Te on the Zn site in Mg2ZnTe3 (Cc, monoclinic) (under the most favorable growth conditions for the defect) was studied in r2SCAN+rVV10 with HSE06 band edges, where its midgap formation energy equals 1.79 eV.

Within r2SCAN+rVV10 with HSE06 band edges, a Pt monovacancy in Rb2Pt3S4 (Fmmm, orthorhombic) (site 8e, (x, y, z) = (0.25, 0.25, 0), μ limit with the lowest defect E_form) (remark: further charges may be stable) is found to have a midgap formation energy of 1.17 eV.

Bi-site Pb in Ba2BiInSe5 (Cmc2_1, orthorhombic) (under the most favorable growth conditions for the defect) was studied in r2SCAN+rVV10 with HSE06 band edges, where its midgap formation energy equals 0.04 eV.

O-site C in SiO2 (I-42d, tetragonal) (under the most favorable growth conditions for the defect) was studied in r2SCAN with HSE06 band edges, where its midgap formation energy equals 3.95 eV.

Within r2SCAN with HSE06 band edges, In-site Sn in CuInHfS4 (Imma, orthorhombic) (under the most favorable growth conditions for the defect) is found to have a midgap formation energy of -0.24 eV.

Within r2SCAN with HSE06 band edges, Ga-site Mg in ZnGa4As4S (R3m, rhombohedral) (3a site (0, 0, 0.4), most favorable growth conditions for the defect) is found to have a midgap formation energy of 0.30 eV.

Within r2SCAN+rVV10 with HSE06 band edges, a Te monovacancy in Zn3BeTe4 (I-42m, tetragonal) (under the most favorable growth conditions for the defect) (remark: further charges may be stable) is found to have a midgap formation energy of 2.53 eV.

H at an interstitial site in BaCu2GeSe4 (P3_121, trigonal) (under the most favorable growth conditions for the defect) was studied in r2SCAN+rVV10 with HSE06 band edges (remark: further charges may be stable), where its midgap formation energy equals 1.55 eV.

Within r2SCAN+rVV10 with HSE06 band edges, interstitial Li in 1T-HfSe2 (P-3m1) (in the growth that favours it most) is found to have a midgap formation energy of -0.46 eV.

Within r2SCAN with HSE06 band edges, interstitial H in CdP4 (P21/c) (in the growth that favours it most) is found to have a midgap formation energy of 1.56 eV.

Within r2SCAN with HSE06 band edges, Pm on Sc's site in ScTiSbO6 (P-31c) (in the growth that favours it most) is found to have a midgap formation energy of 0.25 eV.

Cu on V's site in sulvanite-type Cu3VTe4 (P-43m) (in the growth that favours it most) was studied in r2SCAN+rVV10 with HSE06 band edges (remark: further charges may be stable), where its midgap formation energy equals 0.90 eV.

O-site N in inverse spinel Mg2SnO4 (Imma, orthorhombic) (8i site at (0.23, 0.25, 0.0), under the growth conditions most favorable for the defect) was studied in r2SCAN with HSE06 band edges, where its midgap formation energy equals 3.36 eV.

Within r2SCAN+rVV10 with HSE06 band edges, interstitial Sb in SrZn2Sb2 (P-3m1, trigonal) (under the most favorable growth conditions for the defect) (remark: further charges may be stable) is found to have a midgap formation energy of 3.01 eV.

Within r2SCAN with HSE06 band edges, Ag-site Sr in AgCoO2 (P6_3/mmc, hexagonal) (2a site (0, 0, 0), most favorable growth conditions for the defect) (remark: further charges may be stable) is found to have a midgap formation energy of 3.42 eV.

Mg-site Li in ordered MgSn0.5Si0.5As2 (I-4, tetragonal) (2c position, (x, y, z) = (0, 0.5, 0.25), growth chemical potentials minimizing the defect's E_form) was studied in r2SCAN+rVV10 with HSE06 band edges, where its midgap formation energy equals 0.37 eV.

Within r2SCAN with HSE06 band edges, Si-site As in BaSiF6 (R-3m, rhombohedral) (under the most favorable growth conditions for the defect) (remark: further charges may be stable) is found to have a midgap formation energy of 0.64 eV.

Within r2SCAN+rVV10 with HSE06 band edges, Se on Bi's site in Bi2Se2S (R3m) (site 3a at 0 0 0, in the growth that favours it most) (remark: further charges may be stable) is found to have a midgap formation energy of 0.90 eV.

Cl on O's site in NaNO (P21/c) (site 4e at 0.03 0.15 0.86, in equilibrium with the phases into which the crystal would decompose) was studied in r2SCAN with HSE06 band edges, where its midgap formation energy equals 2.40 eV.

Within r2SCAN with HSE06 band edges, O-site S in MoO3 (P6_3/m, hexagonal) (6h site at (0.01, 0.28, 0.25), in equilibrium with the host's decomposition products) (remark: further charges may be stable) is found to have a midgap formation energy of 7.29 eV.

S on the Te site in tetradymite Bi2Te2S (under the most favorable growth conditions for the defect) was studied in r2SCAN+rVV10 with HSE06 band edges, where its midgap formation energy equals 0.18 eV.

Sr-site La in SrCa5O6 (C2/m, monoclinic) (under the most favorable growth conditions for the defect) was studied in r2SCAN with HSE06 band edges, where its midgap formation energy equals -1.39 eV.

Within r2SCAN+rVV10 with HSE06 band edges, Mg-site Co in Ba2MgAs2 (Cmc2_1, orthorhombic) (under the most favorable growth conditions for the defect) is found to have a midgap formation energy of 1.23 eV.

Within r2SCAN with HSE06 band edges, Ga vacancy in Cu2Ga2SeS3 (C2) (in the growth that favours it most) (remark: further charges may be stable) is found to have a midgap formation energy of 1.75 eV.

Within r2SCAN with HSE06 band edges, Ba-site K in BaTe4O9 (C2/c, monoclinic) (under the most favorable growth conditions for the defect) (remark: further charges may be stable) is found to have a midgap formation energy of -0.15 eV.

Within r2SCAN with HSE06 band edges, Li-site Dy in RbLiHfS3 (Cmcm, orthorhombic) (under the most favorable growth conditions for the defect) is found to have a midgap formation energy of 0.96 eV.

Within r2SCAN with HSE06 band edges, a Ba monovacancy in Ba2Bi2O7 (Imma, orthorhombic) (4c position, (x, y, z) = (0.25, 0.25, 0.25), μ_i fixed by equilibrium with the crystal's decomposition products) is found to have a midgap formation energy of 1.55 eV.

Within r2SCAN with HSE06 band edges, a vanadium monovacancy in half-Heusler VRuSb (under the most favorable growth conditions for the defect) is found to have a midgap formation energy of 1.98 eV.

Within r2SCAN+rVV10 with HSE06 band edges, a Se monovacancy in Ag2CdGeTeSe3 (Cm, monoclinic) (4b site (0.36, 0.27, 0.25), under growth conditions most favorable to the defect) (remark: further charges may be stable) is found to have a midgap formation energy of 1.55 eV.

A Ga monovacancy in CaGa2Se4 (Fddd, orthorhombic) (Wyckoff site 32h, x = 0.08, y = 0.3, z = 0.25, growth conditions giving the lowest defect formation energy) was studied in r2SCAN with HSE06 band edges (remark: further charges may be stable), where its midgap formation energy equals 1.56 eV.

Within r2SCAN with HSE06 band edges, an O monovacancy in quartz-type BAsO4 (P3_121, trigonal) (6c position, (x, y, z) = (0.13, 0.72, 0.29), growth chemical potentials minimizing the defect's E_form) (remark: further charges may be stable) is found to have a midgap formation energy of 1.41 eV.

A Sr monovacancy in Sr2MgTeO6 (C2/m, monoclinic) (under the most favorable growth conditions for the defect) was studied in r2SCAN with HSE06 band edges, where its midgap formation energy equals 1.31 eV.